Simulation summary

According to r2SCAN meta-GGA, MoRhIr4 (Cmmm) has a nearest neighbours (Mo–Ir) of 2.66 Å, a nearest neighbours (Rh–Ir) of 2.67 Å and a nearest neighbours (Ir–Ir) of 2.71 Å.
According to r2SCAN+rVV10, Na₂CeSnBr₈ (P2/m) has a states at Fermi level with spin-orbit coupling of 0.31 per eV per atom.
At the r2SCAN+U level, RaFeAtO₆ (P312) shows a field gradient Vzz (Ra) of -24.5 ×10²¹ V/m², a field gradient's asymmetry (Ra) of 0.00, a field gradient Vzz (Fe) of 1.39 ×10²¹ V/m², a field gradient's asymmetry (Fe) of 0.02, a field gradient Vzz (At) of 1.89 ×10²¹ V/m² and a field gradient's asymmetry (At) of 0.01.
At the r2SCAN meta-GGA level, Ca3Rh2Si2 (Pbcm) shows an electrons per atom (filled shells, Rh 4d) of 8.7, a band centre from the Fermi level (filled shells, Rh 4d) of -2.42 eV, an electrons per atom (filled shells, Si 3p) of 3.5 and a band centre from the Fermi level (filled shells, Si 3p) of -2.45 eV.
According to r2SCAN+rVV10, C₁₆H₁₄N₆O (P-1) has a mean Bader charge (C) of 0.25 e, a mean Bader charge (H) of 0.14 e, a mean Bader charge (O) of -1.22 e and a mean Bader charge (N) of -0.80 e.
At the r2SCAN meta-GGA level, Zr₃NiGe₂ (Pnma) shows a plasma frequency of 2.23 eV, a rms Fermi velocity of 2.56 ×10⁵ m/s, a resistivity times mean free path of 27.9 ×10⁻¹⁶ Ω m², a lowest plasma frequency of 1.76 eV, a highest plasma frequency of 2.76 eV and a resistivity times mean free path along best axis of 19.8 ×10⁻¹⁶ Ω m².
At the r2SCAN+U+rVV10 level, RbNaMnCl₆ (P312) shows a field gradient Vzz (Rb) of -2.35 ×10²¹ V/m², a field gradient's asymmetry (Rb) of 0.00, a quadrupole coupling size (Rb) of 7.59 MHz, a highest NQR line (Rb) of 3.80 MHz, a field gradient Vzz (Na) of 0.52 ×10²¹ V/m² and a field gradient's asymmetry (Na) of 0.00.
According to r2SCAN meta-GGA, ScTi2AlN (P4/mmm) has a shear modulus of 69.7 GPa, a Young's modulus of 181 GPa, a Poisson ratio of 0.30, a density of 4.06 g/cm³, a hydrostatic bulk modulus of 150 GPa and a universal anisotropy index of 1.1.
At the r2SCAN meta-GGA level, Y₄RuRh (C2/c) shows a permittivity at 633 nm (ε1) of 3.7 and a permittivity at 633 nm (ε2) of 17.
At the r2SCAN meta-GGA level, Ca₃Pd₉B₂Bi (P-3m1) shows a nearest neighbours (Pd–B) of 2.05 Å, a nearest neighbours (Pd–Bi) of 2.75 Å and a nearest neighbours (Ca–Pd) of 2.93 Å.
At the r2SCAN meta-GGA level, W5Mo (Cmmm) shows an elastic constant (C11) of 513 GPa, an elastic constant (C12) of 227 GPa, an elastic constant (C13) of 197 GPa, an elastic constant (C22) of 516 GPa, an elastic constant (C23) of 194 GPa and an elastic constant (C33) of 545 GPa.
At the r2SCAN+U+rVV10 level, NaMnInBr₄ (P2₁/m) shows a calculated band gap of 3.27 eV.
According to r2SCAN meta-GGA, Ti₄Rh₅Cu (P4/mmm) has a calculated band gap of 0.00 eV.
According to r2SCAN meta-GGA, Ca₃AlP₃ (Pnma) has a nearest neighbours (Al–P) of 2.40 Å and a nearest neighbours (Ca–P) of 2.83 Å.
According to r2SCAN+rVV10 shifted to the HSE06 gap, Cs₂K₂TiO₄ (I-42m) has a refractive index at long wavelengths of 1.65, an electronic permittivity of 2.71, a refractive index at 589 nm of 1.67, a birefringence at long wavelengths of 0.038, a birefringence at 589 nm of 0.042 and a Abbe number of 34.
At the r2SCAN meta-GGA level, Sc₄MgAg₃ (Pmmm) shows a mean Bader charge (Sc) of 1.42 e and a mean Bader charge (Ag) of -1.96 e.